## indium phosphide, P_In-C_P associate, charge -1, C3v symmetry, atom: the defect's P, with 1 C and 3 P as neighbours
r²SCAN results
Einstein frequency along the stiffest axis (all other atoms fixed): 386 cm-1
Einstein wavenumber along the intermediate principal axis (all other atoms fixed): 264 cm-1
Einstein wavenumber along the softest principal axis (all other atoms fixed): 264 cm-1

## gallium arsenide, Sn_Ga-C_As associate, charge 0, C3v symmetry, atom: the defect's C, with 3 Ga and 1 Sn as neighbours
r²SCAN results
Einstein frequency along the stiffest axis (all other atoms fixed): 539 cm-1
Einstein wavenumber along the intermediate principal axis (all other atoms fixed): 539 cm-1
Einstein wavenumber along the softest principal axis (all other atoms fixed): 530 cm-1

## 4H-silicon carbide, Mg_Si-Ga_Si associate, 4H polytype, charge 0, Cs symmetry, atom: the defect's Mg, with 4 C as neighbours
r²SCAN results
Einstein frequency along the stiffest axis (all other atoms fixed): 370 cm-1
Einstein wavenumber along the intermediate principal axis (all other atoms fixed): 346 cm-1
Einstein wavenumber along the softest principal axis (all other atoms fixed): 292 cm-1